Ta$_2$WS$_6$, 2D form by PBE+SOC (remark: doubtful: it includes the strain energy of another functional's geometry) → formation energy -0.96 eV per atom